Simulation summary

Calculations on W on Ru's site in amorphous Ru70Ta30 (mean over sites) with RPBE on r²SCAN geometries (remark: the same calculation in r2SCAN missed its lab check; a learned potential made the glass; some hops don't start from their lowest state; sites were chosen for an easy hop of the host's atom) yield an activation energy of the vacancy hop relative to Ru's own (barrier difference less binding) of -0.23 eV.

With DFT-PBEsol, we obtain for rock salt Al0.75Sc0.25N with In on 8.33% of the cation sites (stress-free, one quasi-random Al32Sc12In4N48 cell) (remark: not checked against measurements) a lattice constant a of 4.228 Å.

With LAK, we obtain for interstitial O in a stack of monoclinic HfO2(001) between TaN(001) electrodes (1.9 Å from the electrode's outer plane at interface 1, 7.5×10¹³ per cm²) (remark: one site in one model; the defect moves or rebonds away from this site; only its sign was checked against measurements) a shift of the electron barrier (positive if the effective work function rises) of 0.02 eV.

Calculations on Fe substituting for Cu (Fe$_{Cu}$) in cuprite (Cu$_{2}$O) with DFT-HSE06 (remark: spin-orbit coupling matters here, and is left out; less sure for a partly filled d or f shell; this method missed its lab check) yield a transition level above valence band (+1/0) of 0.98 eV and a transition level below conduction band (+1/0) of 1.05 eV.

Calculations on an O atom (bonded to 3 In and 1 Ga at 1.92 to 2.41 Å) in amorphous InGaZnO_x (In/Ga/Zn molar ratio 5/1/3) (no defects, quench #3) with HSE06 on r²SCAN geometries (remark: such values missed their lab check; a learned potential made the glass) yield a quadrupole coupling C_Q of ¹⁷O of -2.14 MHz.

With scalar-relativistic PBE0, we obtain for the isolated neutral Se–Te diatomic system (most stable electronic state found, E = 0 for the dissociated atoms) (remark: not checked against measurements) an interaction energy (2.2 Å apart) of -3.085 eV.

Calculations on the aqueous cleavage of the Si-O bond of SiF3-OAs(OH)2 (a cluster model of arsenic-doped oxide) by water (helped by H3PO4) (3 additional explicit water molecules, 1 M etchant, associative mechanism) with ωB97M-V/SMD//B3LYP-D4 (remark: this method missed its lab check) yield a Gibbs energy of the third intermediate relative to the separated reactants (adduct, 25 °C) of 26.1 kJ/mol and a Gibbs energy of the product complex relative to the separated reactants (25 °C) of 32.8 kJ/mol.

Calculations on the gas-phase abstraction Pt(MeCp)(CH3)3 + OH → Pt(cyclo[C(CH2)CHCHCHCH])(CH3)3 + H2O with transition-state theory with Eckart tunneling on r²SCAN-D4//ωB97X-D3(BJ) (remark: not checked against measurements) yield a log10 of the rate constant in cm³ molecule⁻¹ s⁻¹ (100 °C, high-pressure limit) of -9.8, a log10 of the rate constant in cm³ molecule⁻¹ s⁻¹ (200 °C, high-pressure limit) of -10.4, a log10 of the rate constant in cm³ molecule⁻¹ s⁻¹ (300 °C, high-pressure limit) of -10.9 and a log10 of the rate constant in cm³ molecule⁻¹ s⁻¹ (400 °C, high-pressure limit) of -11.2.

With DFT-r2SCAN, we obtain for PtCaSb (Pnma) (r²SCAN geometry, b < a < c setting) a product ρλ of resistivity and mean free path (constant mean free path, along a) of 27.1 ×10⁻¹⁶ Ω m², a product ρλ of resistivity and mean free path (constant mean free path, along b) of 12.6 ×10⁻¹⁶ Ω m², a product ρλ of resistivity and mean free path (constant mean free path, along c) of 24.8 ×10⁻¹⁶ Ω m² and a product ρλ of resistivity and mean free path (constant mean free path, from the conductivity's mean over directions) of 19.1 ×10⁻¹⁶ Ω m².

With HSE06 ΔSCF on r²SCAN geometries, we obtain for interstitial O next to interstitial O (O$_{i}$–O$_{i}$) in baddeleyite-type HfO$_{2}$ (charge -2, atom: O with 3 Hf at 2.06 to 2.28 Å and 4 O at 2.39 to 2.61 Å, 2.4 Å from the defect) (remark: such values missed their lab check) a core-level O 1s binding-energy shift (relative to the same site in the perfect crystal) of -1.06 eV and a core-level O 1s binding-energy shift (relative to the mean over O's sites in the perfect crystal) of -1.32 eV.

Calculations on the reaction HCl* → Cl* + H* on Si-terminated tetragonal MoSi2(112) precovered with 8.1 Cl per nm² (simulation cell of 1.24 nm² in the surface plane) with harmonic transition-state theory on rev-vdW-DF2 (remark: this method missed its lab check on clean surfaces' barriers; the surface itself rearranges; the layer rearranges into a lower form than its reference; the layer has a lower arrangement that the search missed; counts from the reactant's rearranged layer; the top may be too high, as its layer is in a higher form than the reactant's; may include a further rebuilding of the surface) yield a log10 of the forward rate constant in s⁻¹ (200 °C) of 3.0, a log10 of the forward rate constant in s⁻¹ (300 °C) of 4.4 and a log10 of the forward rate constant in s⁻¹ (400 °C) of 5.4.

Calculations on Y on Ru's site at the coherent twin boundary on (10-12) in Ru (P63/mmc) with DFT-r2SCAN yield a Bader charge of Y (on the tighter site in the fault plane) of 1.38 e, a distance from Y to its nearest atom (on the tighter site in the fault plane) of 2.624 Å, a Bader charge of Y (far from the fault) of 1.47 e, a distance from Y to its nearest atom (far from the fault) of 2.745 Å and a relaxation volume (far from the fault) of 9.7 Å³.

With HSE06-D3//r²SCAN+rVV10, we obtain for GeCl$_{4}$ on 2×1-reconstructed Si$_{0.5}$Ge$_{0.5}$(100) with both atoms of each dimer capped by one H (molecular adsorption, coverage 0.82 nm⁻²) (remark: not checked against measurements; one random arrangement of the alloy; at best metastable, as a reacted form is lower in r2SCAN+rVV10) an adsorption energy (negative if bound) of -0.52 eV.

Calculations on the C11b WSi$_{2}$ ($\bar{3}$ 7 $\bar{6}$)/($\bar{3}$ 1 $\bar{6}$) 47° asymmetric grain boundary with RPBE (remark: not checked against measurements; a lower structure may exist) yield a grain boundary energy of 2 J/m².

With rev-vdW-DF2, we obtain for the reaction Ir(Me-amd)(CO)2* → Ir(CO)2* + Me-amd* on Al/Ir-terminated IrAl(110) (Me-amd: N,N'-dimethylacetamidinate) (remark: this method puts whole depositions too far uphill) a reaction energy (each species adsorbed separately) of -0.37 eV.

Calculations on Pca2₁ HfO$_{2}$ with 9.38% Mn on cation sites, compensated by vacancies on 4.69% of O sites (0 GPa, Hf$_{29}$Mn$_{3}$O$_{61}$ quasirandom supercell, single configuration, single domain, 1-axis on the long axis, 3-axis on the polarization vector as defined from cubic fluorite) with DFT-PBEsol (remark: not checked against measurements; the polar phase is strongly distorted) yield a piezoelectric constant d33,f of a clamped film (along c) of 1.44 pm/V.

With CCSD(T)//ωB97X-D3(BJ), we obtain for gaseous BH(OMe) (name: hydrido(methoxo)boron) (remark: not checked against measurements) a vertical ionization energy of 7.89 eV, an adiabatic ionization energy of 6.33 eV, an adiabatic electron affinity of 0.15 eV and an anion vertical detachment energy of 0.40 eV.

Calculations on an O atom (neighbours Zn at 1.92 Å (which has 4 O), Zn at 1.97 Å (4 O), In at 2.09 Å (4 O), In at 2.34 Å (6 O); 2.88 Å from the defect) at an O vacancy holding one H (charge +1; as H on metal; the missing O was bonded to 1 In, 1 Ga and 2 Zn; nearest metals Ga at 1.9 Å, Zn at 2.0 Å, In at 2.5 Å, Zn at 2.6 Å and Zn at 3.3 Å) in amorphous InGaZnO_x (In/Ga/Zn molar ratio 1/1/4) with DFT-r2SCAN (remark: such values missed their lab check; a learned potential made the glass) yield a quadrupole coupling C_Q of ¹⁷O of 4.42 MHz and a field-gradient asymmetry η of 0.28.

With HSE06 on r²SCAN+rVV10 geometries, we obtain for zinc-blende GaN doped with 18.8% Zn on the cation sublattice and compensated by 6.25% vacancies on the N sublattice (zero pressure, one Ga$_{39}$Zn$_{9}$N$_{45}$ SQS) (remark: this method missed its lab check) a theoretical band gap (counting any defect levels) of 1.67 eV.

With ωB97X-D3(BJ), we obtain for gaseous Nb(SH)4 (name: tetrakis(sulfanyl)niobium) a Hirshfeld charge on the Nb atom of 0.54 e, a Hirshfeld charge on each sulfanyl ligand of -0.14 e, a Hirshfeld spin population on the Nb atom of 0.82, a lowest Hirshfeld spin population on one sulfanyl ligand of 0.04 and a highest Hirshfeld spin population on one sulfanyl ligand of 0.05.

Calculations on dissociative electron ionisation of an isolated ZrH molecule into Zr⁺, neutral H and 2 outgoing electrons with CCSD(T)//ωB97X-D3(BJ) (remark: not checked against measurements; a ground state's spin is unsure; an atom's spin-orbit lowering may be too small) yield a thermochemical threshold energy at 0 K of 8.98 eV.

Calculations on an added Mo atom in a-Zn$_{2}$SiO$_{4}$ (most stable site in each amorphous cell, cell-averaged) with HSE06 on r²SCAN geometries (remark: not checked against measurements; a learned potential made the glass) yield a transition level above valence band (+4/+3) of 1.45 eV.

With DFT-PBEsol, we obtain for Sb_Rh at the 60° 1/2⟨110⟩ dislocation in Rh (Fm$\bar{3}$m) (b = 1/2⟨110⟩, line direction ⟨110⟩, slip plane (111), defect spacing of 8.0 Å along the line) a distance from Sb to its nearest atom (in the bulk) of 2.69 Å and a Löwdin charge of Sb (in the bulk) of 0.16 e.

Calculations on the gas-phase dissociative ionization e⁻ + nBu → nPr + CH2⁺ + 2 e⁻ (parent molecule: butyl radical) with CCSD(T)//ωB97X-D3(BJ) (remark: not checked against measurements) yield a thermochemical threshold energy at 0 K of 14.50 eV.